## Ga2 Hf6 Zn1 (P-62m), neutral antisite Ga on the Hf sublattice (4-fold site), supercell of 27 atoms
DFT (r2SCAN) results
DOS within ~0.4 eV of EF: 0.739 states/eV per atom